Calculated properties

compound	symmetry	system	functional	remark	ΔE<sub>f</sub> [eV]
trigonal ZrHf<sub>3</sub>Sb<sub>2</sub>As<sub>2</sub>	P3m1	neutral Sb vacancy (next to 6 Hf), 32-atom simulation cell, with respect to the elemental phases	N12	doubtful: it includes the strain energy of another functional's geometry	4.1
tetragonal Al<sub>3</sub>InP<sub>4</sub>	P-4m2	neutral In vacancy, 64-atom simulation cell, with respect to the elemental phases	SevenNet-0 (machine-learned potential)	-	2.1